Calculated properties

| Formula | Case | Theory | Remark | q for E<sub>VBM</sub> ≤ E<sub>F</sub> ≤ E<sub>CBM</sub> in a-In<sub>3</sub>GaZn<sub>2</sub>O<sub>8</sub> [e] |
|---|---|---|---|---|
| Sn on In's site with added H near the interface of amorphous Al2O3 on amorphous In3GaZn2O8 | 6.6 Å into the amorphous In3GaZn2O8 from interface 1 | r2SCAN | one site in one model; shallow levels aren't counted | 2 |
| Sn replacing In near the interface of an amorphous HfO<sub>2</sub> layer on amorphous In<sub>3</sub>GaZn<sub>2</sub>O<sub>8</sub> | 1.5 Å into the amorphous In3GaZn2O8 from interface 1 | HISS | one site in one model; shallow levels aren't counted | 1 |